CaLaPt4 (space group F-43m) was studied in DFT-PBEsol, where its DOS within ~0.2 eV of EF equals 0.740 states/eV per atom, its Voigt–Reuss–Hill shear modulus equals 67.26 GPa, its E_VRH equals 176.8 GPa, its stiffness matrix element C11 equals 226.2 GPa, its stiffness matrix element C12 equals 125.2 GPa and its stiffness matrix element C44 equals 81.49 GPa. Within DFT-r2SCAN, MgGa2HfO6 (space group R3) ([11-20] axis strained by +2.4%, remaining dimensions unchanged) is found to have a theoretical energy band gap of 4.17 eV.